Relaxed structures from a DFT study of Mn on Ga's site at the As core of the Lomer edge dislocation in GaAs (F-43m)

They can include metastable forms and reference structures, such as a clean host or a free molecule. Learned potentials proposed many of the starting structures, and made any amorphous part.

The defect in the dipole's cell (As280Ga279Mn, charge -1, net moment 5 μB), relaxed in r2SCAN:
560
Lattice="19.9079 -20.1493 -2.0116 19.9108 20.1493 1.9971 0 0 16.0337" pbc="T T T"
Ga 19.946 -18.002 -0.007
As 22.042 -16.566 -0.008
As 18.07 -16.512 -0.008
Ga 20.436 -12.251 -0.008
Ga 24.429 -12.285 -0.01
Ga 16.54 -12.144 -0.009
Ga 12.624 -11.986 -0.01
As 26.51 -10.887 -0.01
As 18.528 -10.755 -0.007
As 22.451 -10.815 -0.009
As 10.614 -10.671 -0.002
As 14.632 -10.681 -0.007
Ga 8.633 -6.677 -0.004
Ga 12.599 -6.675 -0.006
Ga 16.499 -6.564 -0.006
Ga 20.371 -6.474 -0.009
Ga 24.381 -6.469 -0.011
Ga 28.47 -6.378 -0.01
Ga 32.579 -6.378 -0.012
As 10.615 -5.362 -0.004
As 6.728 -5.224 -0.003
As 14.505 -5.224 -0.005
As 18.357 -5.038 -0.007
As 22.322 -5.027 -0.009
As 26.359 -4.978 -0.012
As 34.692 -4.976 -0.012
As 30.526 -4.856 -0.013
Ga 9.401 -1.238 -0.004
Ga 11.835 -1.238 -0.004
Ga 5.553 -0.822 -0.002
Ga 15.684 -0.821 -0.006
Ga 1.54 -0.741 -0.001
Ga 19.702 -0.74 -0.008
Ga 23.755 -0.683 -0.013
Ga 37.324 -0.695 -0.015
Ga 27.866 -0.629 0.022
Ga 33.237 -0.616 -0.005
As 19.551 -19.404 1.997
Ga 18.287 -15.096 1.996
Ga 22.255 -15.142 1.996
As 20.325 -13.674 1.996
As 24.345 -13.739 1.995
As 16.475 -13.517 1.999
Ga 18.53 -9.36 1.997
Ga 22.454 -9.368 1.994
Ga 26.5 -9.396 1.994
Ga 10.616 -9.332 2.001
Ga 14.625 -9.335 1.997
As 8.607 -8.016 2.002
As 12.625 -8.015 2
As 16.577 -7.934 1.998
As 20.471 -7.9 1.996
As 24.463 -7.932 1.993
As 28.511 -7.879 1.993
Ga 10.617 -4.03 2
Ga 6.846 -3.863 2.001
Ga 14.389 -3.862 1.999
Ga 18.165 -3.625 1.997
Ga 22.139 -3.592 1.994
Ga 26.219 -3.536 2.003
Ga 34.824 -3.521 1.994
Ga 30.521 -3.371 1.999
As 8.793 -2.511 2
As 12.441 -2.513 2
As 5.121 -2.214 2.002
As 16.114 -2.214 1.998
As 20.053 -2.149 1.996
As 24.067 -2.116 1.992
As 28.22 -2.059 2.012
As 36.988 -2.116 1.989
As 32.825 -2.029 1.994
Ga 8.183 1.91 2.002
Ga 13.054 1.909 1.998
Ga 4.052 2.098 2.004
Ga 17.186 2.099 1.996
Ga 21.203 2.148 1.993
Ga 25.148 2.207 1.985
Ga 35.917 2.207 1.988
Ga 28.804 2.658 1.999
Ga 32.259 2.683 1.991
As 10.617 3.105 2
As 6.239 3.466 2.002
As 14.995 3.467 1.998
As 19.103 3.584 1.996
As 23.078 3.638 1.992
As 26.786 3.933 1.983
As 34.281 3.937 1.992
As 30.523 4.277 1.98
Ga 8.599 7.717 2.001
Ga 12.633 7.717 2
Ga 16.709 7.866 1.999
Ga 20.701 7.901 1.997
Ga 24.586 8.02 2.003
Ga 28.512 8.168 1.989
As 10.616 9.241 2
As 14.629 9.264 2
As 18.686 9.338 1.999
As 22.601 9.407 2.002
As 26.503 9.471 1.997
Ga 24.644 13.585 1.995
Ga 16.762 13.682 1.999
Ga 20.772 13.675 1.998
As 18.822 15.123 1.998
As 22.786 15.112 1.997
Ga 19.945 -18.003 4.001
As 22.041 -16.566 4
As 18.069 -16.512 4.001
Ga 20.437 -12.251 4
Ga 24.43 -12.285 3.999
Ga 16.544 -12.14 4.003
Ga 12.628 -11.982 4.003
As 26.51 -10.888 3.998
As 18.531 -10.753 4.002
As 22.451 -10.816 3.998
As 10.614 -10.674 4.004
As 14.636 -10.679 4.003
Ga 8.634 -6.674 4.006
Ga 12.6 -6.673 4.003
Ga 16.498 -6.565 4.003
Ga 20.37 -6.475 4
Ga 24.375 -6.478 4.002
Ga 28.468 -6.385 3.999
Ga 32.581 -6.383 3.999
As 10.616 -5.361 4.005
As 6.728 -5.222 4.005
As 14.505 -5.223 4.004
As 18.356 -5.038 4.001
As 22.321 -5.028 3.999
As 26.352 -4.99 4.004
As 34.692 -4.979 3.997
As 30.526 -4.865 4.001
Ga 9.4 -1.238 4.004
Ga 11.835 -1.238 4.005
Ga 5.552 -0.822 4.007
Ga 15.683 -0.821 4.002
Ga 1.537 -0.742 4.008
Ga 19.7 -0.742 4.001
Ga 23.74 -0.698 3.998
Ga 37.316 -0.697 3.994
Ga 27.829 -0.626 3.998
Ga 33.222 -0.62 3.996
As 7.75 0.529 4.006
As 13.484 0.529 4.003
As 3.676 0.694 4.008
As 17.559 0.695 4.001
As 21.593 0.745 3.999
As 25.632 0.817 3.997
As 35.424 0.818 3.994
As 29.281 1.344 4.014
As 31.767 1.346 3.999
Ga 10.617 4.631 4.004
Ga 6.401 4.909 4.006
Ga 14.834 4.909 4.003
Ga 18.89 5.007 4.001
Ga 22.858 5.051 3.997
Ga 26.685 5.299 3.988
Ga 34.37 5.307 3.995
Ga 30.526 5.568 3.986
As 8.581 6.211 4.005
As 12.652 6.211 4.004
As 16.797 6.411 4.002
As 20.818 6.476 4.001
As 24.669 6.631 3.998
As 28.518 6.836 3.996
As 32.532 6.836 3.996
Ga 10.617 10.746 4.005
Ga 14.641 10.755 4.004
Ga 18.686 10.783 4.003
Ga 22.608 10.795 4.005
Ga 26.516 10.815 4
As 16.676 12.22 4.003
As 24.564 12.218 4.001
As 12.63 12.271 4.004
As 20.667 12.254 4.004
Ga 22.98 16.525 4.001
Ga 19.007 16.556 4.002
As 21.092 18.002 4
As 19.551 -19.404 6.006
Ga 18.287 -15.096 6.006
Ga 22.255 -15.142 6.004
As 20.326 -13.674 6.005
As 24.345 -13.739 6.003
As 16.475 -13.517 6.007
Ga 18.529 -9.36 6.007
Ga 22.45 -9.373 6.004
Ga 26.499 -9.399 6.003
Ga 10.616 -9.332 6.008
Ga 14.624 -9.336 6.008
As 8.607 -8.016 6.009
As 12.624 -8.015 6.007
As 16.576 -7.934 6.007
As 20.47 -7.9 6.005
As 24.459 -7.94 6.003
As 28.51 -7.884 6.002
Ga 10.617 -4.03 6.009
Ga 6.846 -3.863 6.01
Ga 14.389 -3.862 6.008
Ga 18.165 -3.624 6.005
Ga 22.136 -3.596 6.004
Ga 26.223 -3.526 6.003
Ga 34.824 -3.521 6.001
Ga 30.521 -3.366 6.002
As 8.793 -2.511 6.009
As 12.441 -2.513 6.009
As 5.12 -2.214 6.011
As 16.113 -2.213 6.006
As 20.053 -2.148 6.005
As 24.064 -2.119 6.004
As 36.987 -2.117 5.999
As 28.223 -2.031 6.002
As 32.823 -2.026 6.001
Ga 8.182 1.909 6.01
Ga 13.054 1.909 6.007
Ga 4.051 2.098 6.012
Ga 17.186 2.098 6.005
Ga 21.201 2.145 6.005
Ga 25.141 2.203 6.004
Ga 35.916 2.206 5.999
Ga 28.792 2.68 6.002
Ga 32.255 2.682 6.001
As 10.617 3.105 6.009
As 6.239 3.466 6.01
As 14.996 3.466 6.007
As 19.103 3.584 6.006
As 23.076 3.637 6.005
As 26.773 3.938 6.003
As 34.279 3.935 6.001
As 30.524 4.281 6.001
Ga 8.6 7.716 6.009
Ga 12.635 7.716 6.008
Ga 16.713 7.864 6.007
Ga 20.706 7.898 6.005
Ga 24.6 8.003 6.004
Ga 28.512 8.164 6.002
As 10.617 9.239 6.008
As 14.632 9.262 6.007
As 18.69 9.335 6.006
As 22.613 9.396 6.004
As 26.506 9.469 6.003
Ga 24.645 13.587 6.003
Ga 16.762 13.68 6.008
Ga 20.77 13.679 6.006
As 18.819 15.125 6.006
As 22.786 15.113 6.005
Ga 19.946 -18.002 8.01
As 22.042 -16.566 8.009
As 18.07 -16.512 8.01
Ga 20.435 -12.252 8.01
Ga 24.429 -12.286 8.008
Ga 16.54 -12.143 8.014
Ga 12.624 -11.986 8.018
As 26.509 -10.888 8.008
As 18.528 -10.755 8.011
As 22.45 -10.816 8.009
As 10.615 -10.671 8.011
As 14.632 -10.681 8.012
Ga 8.633 -6.677 8.015
Ga 12.598 -6.676 8.012
Ga 16.498 -6.565 8.011
Ga 20.37 -6.475 8.01
Ga 24.375 -6.477 8.004
Ga 28.468 -6.385 8.005
Ga 32.581 -6.383 8.003
As 10.615 -5.362 8.013
As 6.728 -5.224 8.014
As 14.504 -5.224 8.012
As 18.356 -5.038 8.01
As 22.321 -5.028 8.01
As 26.352 -4.99 8.001
As 34.692 -4.979 8.003
As 30.526 -4.866 8.002
Ga 9.4 -1.238 8.013
Ga 11.835 -1.238 8.013
Ga 5.552 -0.822 8.016
Ga 15.683 -0.821 8.011
Ga 1.536 -0.742 8.017
Ga 19.7 -0.742 8.01
Ga 23.74 -0.698 8.01
Ga 37.316 -0.697 8.004
Ga 27.829 -0.626 8.007
Ga 33.222 -0.62 8.005
As 7.75 0.529 8.015
As 13.484 0.529 8.011
As 3.675 0.694 8.017
As 17.559 0.695 8.01
As 21.593 0.745 8.01
As 25.632 0.817 8.012
As 35.424 0.818 8.004
As 29.282 1.343 7.99
As 31.768 1.347 8.003
Ga 10.617 4.631 8.013
Ga 6.401 4.909 8.015
Ga 14.834 4.909 8.011
Ga 18.889 5.007 8.011
Ga 22.858 5.051 8.012
Ga 26.685 5.298 8.018
Ga 34.37 5.307 8.006
Ga 30.526 5.568 8.017
As 8.581 6.211 8.014
As 12.652 6.211 8.012
As 16.797 6.411 8.011
As 20.818 6.476 8.01
As 24.669 6.631 8.009
As 28.518 6.836 8.009
As 32.532 6.836 8.006
Ga 10.617 10.743 8.013
Ga 14.642 10.752 8.012
Ga 18.687 10.782 8.01
Ga 22.608 10.795 8.004
Ga 26.516 10.815 8.007
As 16.677 12.218 8.011
As 24.564 12.218 8.006
As 12.631 12.267 8.012
As 20.667 12.254 8.007
Ga 22.98 16.525 8.009
Ga 19.007 16.556 8.011
As 21.091 18.002 8.01
As 19.556 -19.404 10.014
Ga 18.283 -15.096 10.015
Ga 22.253 -15.142 10.014
As 20.323 -13.674 10.014
As 24.343 -13.739 10.012
As 16.468 -13.522 10.017
Ga 18.529 -9.361 10.015
Ga 22.453 -9.368 10.013
Ga 26.499 -9.396 10.011
Ga 10.615 -9.336 10.019
Ga 14.625 -9.335 10.016
As 8.606 -8.019 10.018
As 12.623 -8.017 10.016
As 16.576 -7.934 10.015
As 20.47 -7.9 10.014
As 24.463 -7.932 10.013
As 28.511 -7.88 10.011
Ga 10.616 -4.031 10.017
Ga 6.846 -3.864 10.018
Ga 14.389 -3.863 10.016
Ga 18.165 -3.624 10.014
Ga 22.139 -3.592 10.014
Ga 26.218 -3.536 10.002
Ga 34.825 -3.521 10.007
Ga 30.522 -3.371 10.004
As 8.792 -2.512 10.017
As 12.441 -2.514 10.017
As 5.121 -2.215 10.02
As 16.113 -2.214 10.015
As 20.053 -2.149 10.014
As 24.067 -2.116 10.016
As 28.221 -2.059 9.992
As 36.988 -2.117 10.009
As 32.825 -2.03 10.007
Ga 8.183 1.91 10.019
Ga 13.054 1.91 10.016
Ga 4.052 2.098 10.02
Ga 17.186 2.099 10.015
Ga 21.203 2.148 10.017
Ga 25.148 2.207 10.024
Ga 35.917 2.207 10.01
Ga 28.805 2.658 10.005
Ga 32.259 2.683 10.011
As 10.617 3.105 10.017
As 6.239 3.467 10.019
As 14.995 3.467 10.016
As 19.103 3.585 10.015
As 23.078 3.638 10.018
As 26.786 3.933 10.022
As 34.281 3.937 10.009
As 30.523 4.278 10.023
Ga 8.599 7.716 10.018
Ga 12.633 7.716 10.017
Ga 16.71 7.865 10.015
Ga 20.702 7.901 10.013
Ga 24.587 8.019 10.005
Ga 28.512 8.168 10.015
As 10.616 9.239 10.018
As 14.629 9.263 10.016
As 18.687 9.337 10.014
As 22.602 9.406 10.007
As 26.503 9.471 10.01
Ga 24.644 13.585 10.012
Ga 16.763 13.679 10.015
Ga 20.772 13.675 10.013
As 18.821 15.123 10.014
As 22.786 15.112 10.013
Ga 19.937 -18 12.018
As 22.037 -16.566 12.017
As 18.057 -16.511 12.018
Ga 20.436 -12.251 12.018
Ga 24.429 -12.285 12.016
Ga 16.541 -12.143 12.019
Ga 12.627 -11.987 12.02
As 26.51 -10.886 12.015
As 18.529 -10.755 12.019
As 22.451 -10.815 12.017
As 10.612 -10.678 12.021
As 14.633 -10.681 12.02
Ga 8.633 -6.678 12.022
Ga 12.599 -6.675 12.02
Ga 16.499 -6.564 12.02
Ga 20.371 -6.474 12.018
Ga 24.381 -6.469 12.017
Ga 28.47 -6.378 12.014
Ga 32.579 -6.378 12.014
As 10.615 -5.363 12.021
As 6.728 -5.225 12.022
As 14.505 -5.224 12.02
As 18.357 -5.038 12.018
As 22.322 -5.027 12.018
As 26.359 -4.978 12.017
As 34.692 -4.976 12.013
As 30.526 -4.856 12.016
Ga 9.4 -1.238 12.021
Ga 11.835 -1.238 12.021
Ga 5.553 -0.823 12.024
Ga 15.683 -0.821 12.019
Ga 1.54 -0.742 12.025
Ga 19.702 -0.74 12.018
Ga 23.755 -0.683 12.021
Ga 37.325 -0.696 12.013
Ga 27.868 -0.629 11.981
Ga 33.237 -0.617 12.006
As 7.75 0.529 12.023
As 13.484 0.529 12.02
As 3.677 0.694 12.025
As 17.559 0.695 12.019
As 21.594 0.747 12.02
As 25.653 0.824 12.026
As 35.435 0.816 12.012
As 29.321 1.305 11.957
As 31.787 1.334 11.999
Ga 10.616 4.631 12.022
Ga 6.4 4.909 12.024
Ga 14.83 4.91 12.02
Ga 18.883 5.01 12.019
Ga 22.851 5.057 12.023
Ga 26.658 5.324 12.023
Ga 34.36 5.302 12.021
As 8.58 6.211 12.022
As 12.65 6.212 12.021
As 16.792 6.413 12.019
As 20.81 6.479 12.017
As 24.648 6.651 12.003
As 28.518 6.834 12.01
As 32.521 6.829 12.015
Ga 10.616 10.745 12.022
Ga 14.64 10.755 12.02
Ga 18.686 10.783 12.019
Ga 22.609 10.792 12.017
Ga 26.514 10.812 12.016
As 16.676 12.22 12.02
As 24.564 12.216 12.016
As 12.629 12.271 12.021
As 20.668 12.252 12.018
Ga 22.98 16.524 12.018
Ga 19.008 16.555 12.019
As 21.092 18.001 12.018
Ga 30.52 5.547 12.06
As 19.555 -19.404 14.022
Ga 18.284 -15.096 14.021
Ga 22.253 -15.142 14.021
As 20.324 -13.674 14.021
As 24.344 -13.739 14.02
As 16.468 -13.522 14.022
Ga 18.529 -9.361 14.023
Ga 22.454 -9.368 14.02
Ga 26.5 -9.395 14.019
Ga 10.615 -9.336 14.024
Ga 14.625 -9.335 14.023
As 8.606 -8.019 14.027
As 12.623 -8.017 14.024
As 16.576 -7.934 14.024
As 20.471 -7.9 14.022
As 24.463 -7.932 14.02
As 28.511 -7.878 14.019
Ga 10.617 -4.031 14.025
Ga 6.846 -3.864 14.026
Ga 14.39 -3.863 14.025
Ga 18.166 -3.624 14.022
Ga 22.142 -3.591 14.021
Ga 26.238 -3.512 14.019
Ga 34.822 -3.516 14.017
Ga 30.516 -3.352 14.018
As 8.793 -2.512 14.025
As 12.441 -2.513 14.026
As 5.121 -2.215 14.028
As 16.114 -2.214 14.023
As 20.055 -2.148 14.022
As 24.071 -2.115 14.021
As 36.99 -2.117 14.016
As 28.235 -2.015 14.019
As 32.829 -2.018 14.018
Ga 8.181 1.91 14.027
Ga 13.05 1.91 14.024
Ga 4.048 2.099 14.029
Ga 17.178 2.099 14.022
Ga 21.19 2.153 14.022
Ga 35.895 2.214 14.016
Ga 25.176 2.259 14.021
Mn 28.66 2.492 14.02
Ga 32.18 2.699 14.018
As 10.614 3.105 14.026
As 6.237 3.466 14.027
As 14.99 3.467 14.024
As 19.091 3.587 14.023
As 23.061 3.639 14.022
As 34.235 3.923 14.017
As 26.781 4.004 14.019
As 30.377 4.215 14.018
Ga 8.599 7.717 14.026
Ga 12.632 7.717 14.025
Ga 16.709 7.866 14.024
Ga 20.701 7.901 14.022
Ga 24.592 8.008 14.02
Ga 28.508 8.159 14.019
As 10.615 9.241 14.026
As 14.629 9.265 14.025
As 18.686 9.338 14.024
As 22.606 9.4 14.021
As 26.503 9.468 14.02
Ga 24.644 13.584 14.02
Ga 16.761 13.681 14.024
Ga 20.771 13.675 14.022
As 18.821 15.123 14.023
As 22.786 15.111 14.022
As 7.751 0.529 16.031
As 13.484 0.529 16.028
As 3.677 0.694 16.033
As 17.559 0.695 16.026
As 21.594 0.746 16.023
As 25.652 0.824 16.016
As 35.435 0.816 16.019
As 31.786 1.334 16.036
Ga 10.616 4.632 16.03
Ga 6.4 4.909 16.031
Ga 14.83 4.91 16.028
Ga 18.883 5.01 16.027
Ga 22.85 5.057 16.02
Ga 26.657 5.324 16.016
Ga 34.36 5.302 16.013
Ga 30.52 5.547 15.977
As 8.58 6.212 16.03
As 12.65 6.212 16.029
As 16.792 6.413 16.028
As 20.809 6.479 16.027
As 24.648 6.652 16.038
As 28.518 6.834 16.028
As 32.521 6.829 16.02
Ga 10.616 10.747 16.03
Ga 14.64 10.756 16.029
Ga 18.686 10.783 16.028
Ga 22.609 10.792 16.025
Ga 26.514 10.812 16.024
As 16.676 12.22 16.029
As 24.564 12.217 16.025
As 12.629 12.273 16.029
As 20.668 12.253 16.027
Ga 22.981 16.524 16.026
Ga 19.008 16.554 16.027
As 21.093 18.001 16.026
As 29.32 1.304 16.081
